According to HISS, hexagonal Pd6TiGe6 (P6/mmm) has an electronic density of states near the Fermi level (within about 0.4 eV) of 0.289 states/eV per atom, a DOS spin polarization near EF of 10.99 % and a largest single-site spin moment (m_max) of 1.506 μB.

At the EV93 level, orthorhombic Ru4Ti3Ge4 (Immm) shows an electronic density of states near the Fermi level (within about 0.4 eV) of 0.803 states/eV per atom.

At the vdW-DF2 level, tetragonal Bi2ZnNi9 (P4/mmm) shows an electronic density of states near the Fermi level (within about 0.4 eV) of 1.041 states/eV per atom, a DOS spin polarization near EF of -9.24 % and a largest single-site spin moment (m_max) of 0.267 μB.

At the r2SCAN meta-GGA level, tetragonal Al4PtNiIr4Mn2Zr4 (I-42m) shows an electronic density of states near the Fermi level (within about 0.4 eV) of 0.430 states/eV per atom.

At the DFT (PBEsol) level, trigonal Ta3Si5C8 (P3m1) shows an electronic density of states near the Fermi level (within about 0.4 eV) of 0.313 states/eV per atom.

According to DFT-LDA, tetragonal CuRu9Fe2 (P4/mmm) has an electronic density of states near the Fermi level (within about 0.4 eV) of 1.194 states/eV per atom and a largest single-site spin moment (m_max) of 0.000 μB.

At the DFT (PBEsol) level, SrP2 (P21/m) shows an electronic density of states near the Fermi level (within about 0.4 eV) of 0.219 states/eV per atom.

According to HSE06+D3(BJ), trigonal Ti4ZrSe10 (P-3m1) (at p = 1 GPa) has an electronic density of states near the Fermi level (within about 0.4 eV) of 0.174 states/eV per atom.

At the r2SCAN meta-GGA level, Ta5CoRu5Pt (Imm2) (+2.25% shear strain between [010] and [001]) shows an electronic density of states near the Fermi level (within about 0.4 eV) of 0.706 states/eV per atom, a ΔE vs. the undeformed cell of 2.448 meV per atom and a stress in shear of 2.346 GPa.

According to optPBE-vdW, tetragonal In3Co (P42/mnm) (+2.25% uniaxial deformation along [110], cell otherwise fixed) (remark: doubtful: the average over energy may be far from the value at the Fermi level itself, and can even change the other way) has an electronic density of states near the Fermi level (within about 0.4 eV) of 0.483 states/eV per atom.

At the DFT (PBEsol) level, NbPt3S4Se4 (P-6m2) shows an electronic density of states near the Fermi level (within about 0.4 eV) of 0.590 states/eV per atom.

At the HSE12s level, trigonal Al2GaN2As (P3m1) shows an electronic density of states near the Fermi level (within about 0.4 eV) of 0.088 states/eV per atom.